Compound  Symmetry  Functional  Result
Ag₂O₄Ra  #88  r²SCAN  quadrupole coupling size (O) 8.48 MHz; highest NQR line (O) 2.31 MHz
B₂MoRu₅Sc₂  #127  r²SCAN  quadrupole coupling size (Mo) 1.90 MHz; highest NQR line (Mo) 0.569 MHz; field gradient Vzz (B) 0.06 ×10²¹ V/m²; field gradient's asymmetry (B) 0.36; quadrupole coupling size (B) 0.055 MHz; highest NQR line (B) 0.028 MHz
Hf₇ScZr₂  #65  r²SCAN  quadrupole coupling size (Zr) 13.7 MHz; highest NQR line (Zr) 3.71 MHz
Pd₉Sb₂V  #123  r²SCAN  quadrupole coupling size (Sb) 19.3 MHz; highest NQR line (Sb) 5.78 MHz
Rb3GdSb2O6  P-3m1  r²SCAN  quadrupole coupling size (Sb) 398 MHz; highest NQR line (Sb) 119 MHz; field gradient Vzz (O) 7.82 ×10²¹ V/m²; field gradient's asymmetry (O) 0.12; quadrupole coupling size (O) 4.84 MHz; highest NQR line (O) 1.45 MHz
CaLaAl2Si2  P-3m1  r²SCAN  quadrupole coupling size (La) 25.1 MHz; highest NQR line (La) 5.37 MHz; field gradient Vzz (Al) 0.09 ×10²¹ V/m²; field gradient's asymmetry (Al) 0.00; quadrupole coupling size (Al) 0.310 MHz; highest NQR line (Al) 0.093 MHz
Ca2Pt3InSi4  P-4m2  r²SCAN  quadrupole coupling size (In) 141 MHz; highest NQR line (In) 23.5 MHz
AmOBr  P4/nmm  r²SCAN  quadrupole coupling size (Br) 47.3 MHz; highest NQR line (Br) 23.6 MHz
BiCl₆NaSn  #163  r2SCAN+rVV10  quadrupole coupling size (Cl) 21.5 MHz; highest NQR line (Cl) 11.3 MHz
AlAu₃Hf  #221  r²SCAN  quadrupole coupling size (Al) 1.10 MHz; highest NQR line (Al) 0.331 MHz
SrAlSb  Pnma  r2SCAN+rVV10  quadrupole coupling size (Al) 9.51 MHz; highest NQR line (Al) 2.58 MHz; field gradient Vzz (Sb) 23.8 ×10²¹ V/m²; field gradient's asymmetry (Sb) 0.35; quadrupole coupling size (Sb) 312 MHz; highest NQR line (Sb) 91.5 MHz
CaMoRuP2  I-4m2  r²SCAN  quadrupole coupling size (Mo) 4.87 MHz; highest NQR line (Mo) 1.46 MHz; field gradient Vzz (Ru) 8.70 ×10²¹ V/m²; field gradient's asymmetry (Ru) 0.00; quadrupole coupling size (Ru) 96.7 MHz; highest NQR line (Ru) 29.0 MHz
BRu₂Zn  #63  r²SCAN  quadrupole coupling size (Zn) 2.12 MHz; highest NQR line (Zn) 0.599 MHz; field gradient Vzz (B) 0.30 ×10²¹ V/m²; field gradient's asymmetry (B) 0.90; quadrupole coupling size (B) 0.290 MHz; highest NQR line (B) 0.164 MHz
CaMnO₆SrTi  #4  r2SCAN+U  quadrupole coupling size (Ca) 1.45 MHz; highest NQR line (Ca) 0.299 MHz; field gradient Vzz (Mn) 0.103 ×10²¹ V/m²; field gradient's asymmetry (Mn) 0.38; quadrupole coupling size (Mn) 0.819 MHz; highest NQR line (Mn) 0.239 MHz
BaBi₂OSr₃  #107  r2SCAN+rVV10  quadrupole coupling size (O) 1.40 MHz; highest NQR line (O) 0.419 MHz
BeNi₂Sc₂  #15  r²SCAN  quadrupole coupling size (Ni) 20.3 MHz; highest NQR line (Ni) 11.2 MHz; field gradient Vzz (Be) -0.26 ×10²¹ V/m²; field gradient's asymmetry (Be) 0.46; quadrupole coupling size (Be) 0.335 MHz; highest NQR line (Be) 0.173 MHz
Mn₂NbZr  #123  r²SCAN  quadrupole coupling size (Nb) 38.7 MHz; highest NQR line (Nb) 6.46 MHz; field gradient Vzz (Mn) -1.47 ×10²¹ V/m²; field gradient's asymmetry (Mn) 0.00; quadrupole coupling size (Mn) 11.7 MHz; highest NQR line (Mn) 3.51 MHz
RbThS2F  P21/m  r2SCAN+rVV10  quadrupole coupling size (Th) 1458 MHz; highest NQR line (Th) 428 MHz; field gradient Vzz (F) 1.05 ×10²¹ V/m²; field gradient's asymmetry (F) 0.61
AlCsH₈N₄  #85  r2SCAN+rVV10  quadrupole coupling size (Al) 3.15 MHz; highest NQR line (Al) 0.946 MHz; field gradient Vzz (N) -6.97 ×10²¹ V/m²; field gradient's asymmetry (N) 0.74; quadrupole coupling size (N) 3.45 MHz; highest NQR line (N) 3.22 MHz
Zr2Rh3Cu  P-3m1  r²SCAN  quadrupole coupling size (Cu) 2.06 MHz; highest NQR line (Cu) 1.03 MHz
SbTi₆V  #38  r²SCAN  quadrupole coupling size (Sb) 41.5 MHz; highest NQR line (Sb) 11.5 MHz
CoNi₂S₆  #12  r2SCAN+rVV10  quadrupole coupling size (Co) 32.7 MHz; highest NQR line (Co) 6.96 MHz
In2NpBr4F2  C2/m  r2SCAN+rVV10  quadrupole coupling size (Br) 95.7 MHz; highest NQR line (Br) 51.1 MHz; field gradient Vzz (F) 5.10 ×10²¹ V/m²; field gradient's asymmetry (F) 0.14
CoZn₂Zr  #59  r²SCAN  quadrupole coupling size (Co) 37.4 MHz; highest NQR line (Co) 7.19 MHz; field gradient Vzz (Zn) 5.64 ×10²¹ V/m²; field gradient's asymmetry (Zn) 0.12; quadrupole coupling size (Zn) 16.6 MHz; highest NQR line (Zn) 4.98 MHz
Ba4InO  I41/a  r²SCAN  quadrupole coupling size (In) 221 MHz; highest NQR line (In) 36.8 MHz; field gradient Vzz (O) 0.65 ×10²¹ V/m²; field gradient's asymmetry (O) 0.00; quadrupole coupling size (O) 0.402 MHz; highest NQR line (O) 0.121 MHz
BiCa₂H  #129  r²SCAN  quadrupole coupling size (H) 0.0009 MHz; highest NQR line (H) 0.0006 MHz
H₂HfO₆P₂  #147  r2SCAN+rVV10  quadrupole coupling size (O) 5.48 MHz; highest NQR line (O) 1.64 MHz
garnet-type Cr₂Ge₃Mn₃O₁₂  -  r2SCAN+U  quadrupole coupling size (Cr) 0.504 MHz; highest NQR line (Cr) 0.252 MHz; field gradient Vzz (Ge) -4.53 ×10²¹ V/m²; field gradient's asymmetry (Ge) 0.00; quadrupole coupling size (Ge) 21.5 MHz; highest NQR line (Ge) 3.58 MHz
MnRuSnTi  #119  r²SCAN  quadrupole coupling size (Mn) 5.03 MHz; highest NQR line (Mn) 1.51 MHz; field gradient Vzz (Ru) 0.068 ×10²¹ V/m²; field gradient's asymmetry (Ru) 0.00; quadrupole coupling size (Ru) 0.756 MHz; highest NQR line (Ru) 0.227 MHz
Na3MoCl6  P-31c  r2SCAN+U+rVV10  quadrupole coupling size (Cl) 19.9 MHz; highest NQR line (Cl) 10.0 MHz
CaNbO₈P₂  #12  r²SCAN  quadrupole coupling size (Nb) 78.1 MHz; highest NQR line (Nb) 12.8 MHz; field gradient Vzz (P) -3.55 ×10²¹ V/m²; field gradient's asymmetry (P) 0.53
BrClCu  #8  r2SCAN+U+rVV10  quadrupole coupling size (Br) 195 MHz; highest NQR line (Br) 98.0 MHz; field gradient Vzz (Cl) -11.2 ×10²¹ V/m²; field gradient's asymmetry (Cl) 0.35; quadrupole coupling size (Cl) 22.1 MHz; highest NQR line (Cl) 11.3 MHz